Formula & System & Method & Nearest-neighbour Ta_ads–Si_surf distance [angstrom] & Shortest bond between an Ta atom of the adsorbate and an Ta atom of the surface [angstrom] & Nearest-neighbour C_ads–Si_surf distance [angstrom] & Maximum Ta-C bond length within the adsorbate [angstrom] & Maximum C-C bond length within the adsorbate [angstrom] \\
\hline
Ta(cyclo[CCHCHCHCH]) adsorbed on Si-terminated TaSi2(10-12) precovered with 11.8 Si per nm² & 1.53 nm² of surface per periodic cell & rev-vdW-DF2 & 2.46 & 3.46 & 1.90 & 2.42 & 1.44 \\